DFT results

When one CO2 molecule in amorphous SiO2 of ordinary density, built by bond switching (at one cell's bottleneck, in a ring of 7 Si and 7 O atoms, centred 2.04 Å from the nearest atom of the undisturbed glass, closest contact C to O 2.38 Å) is calculated with r2SCAN+rVV10 (remark: not checked against measurements; the glass is a bond-switching model), the activation energy for permeation, from the gas phase to the top of the easiest path through the glass is 0.89 eV, the migration barrier from the lowest-energy site to the highest saddle point on the most favorable path through the glass is 1.33 eV and the ZPE correction to the permeation barrier is 0.05 eV.

When an O atom (of a hydroxyl; neighbours Ga at 1.84 Å (which has 5 O), Zn at 2.00 Å (5 O); H at 0.995 Å; 1.0 Å from the defect) at interstitial H (charge -1; as a hydroxyl; nearest metals Zn at 2.3 Å, Ga at 2.5 Å, Zn at 2.8 Å, Ga at 2.9 Å and Ga at 3.2 Å) in a-InGaZnO<sub>4</sub> is calculated with HSE06 on r2SCAN geometries (remark: such values missed their lab check; a learned potential made the glass; it may ionize in a larger cell; metals trap two of the electrons, and in HSE06 such forms are almost never as stable as charge +1; includes a lasting rearrangement of the glass), the nuclear quadrupole coupling constant C_Q of ¹⁷O is 6.01 MHz and the asymmetry η<sub>Q</sub> of the quadrupole coupling tensor is 0.68.

When the reaction O-H* + Hf(MeCp)2Me2 → O-Hf(MeCp)2Me* + CH4 (Hf(MeCp)2Me2 = dimethylbis(methylcyclopentadienyl)hafnium) on amorphous HfO2 with 6.7 OH per nm² (1.19 nm² cell) is calculated with HSE06-D3(BJ)//r2SCAN+rVV10 (remark: not checked against measurements; one patch of a glass that a learned potential made), the energy change of reaction from isolated reactants to adsorbed products is -2.82 eV, the E(separated products) − E(separated reactants) is -2.51 eV, the E(separated products) − E(separated reactants), with the surface annealed is -2.67 eV and the energy cost of desorbing the volatile by-product is 0.31 eV.